When the thallium cobalt trichloride (10-10) surface [No. 194] (slab thickness = 17.6 Å) is calculated with WC, the electronic DOS in a window of about ±0.2 eV centered on the Fermi energy is 0.903 states/eV per atom, the spin polarisation in the vicinity of the Fermi level is -99.83 % and the maximum spin magnetic moment on a single atom is 2.419 μB.
When the (110) surface of MgW4Ir5 [P4/mmm] (3.9 Å film) is calculated with PBEsol, the electronic DOS in a window of about ±0.2 eV centered on the Fermi energy is 0.915 states/eV per atom.
We ran r2SCAN on the V3W (001) surface [No. 63] (slab thickness = 6.4 Å) and found that its electronic DOS in a window of about ±0.2 eV centered on the Fermi energy is 1.428 states/eV per atom.
When the Ga3RuZr2 (10-10) surface [No. 194] (slab thickness = 13.5 Å) is calculated with r2SCAN+SOC, the electronic DOS in a window of about ±0.2 eV centered on the Fermi energy is 0.740 states/eV per atom.
We ran PBEsol on the (010) surface of RuCo2Ni2Al5 [Amm2] (6.0 Å film) and found that its electronic DOS in a window of about ±0.2 eV centered on the Fermi energy is 0.740 states/eV per atom and its maximum spin magnetic moment on a single atom is 0.000 μB.
We ran r2SCAN on Ni3V [No. 194] and found that its electronic DOS in a window of about ±0.2 eV centered on the Fermi energy is 0.814 states/eV per atom.
When the (101) surface of Zr3Fe2Rh [P4/mmm] (12.0 Å film) is calculated with vdW-DF-cx, the electronic DOS in a window of about ±0.2 eV centered on the Fermi energy is 0.915 states/eV per atom, the spin polarisation in the vicinity of the Fermi level is -0.67 % and the maximum spin magnetic moment on a single atom is 2.558 μB.
We ran PBEsol on the Ba4CuZn (101) surface [No. 123] (slab thickness = 11.5 Å) and found that its electronic DOS in a window of about ±0.2 eV centered on the Fermi energy is 0.972 states/eV per atom.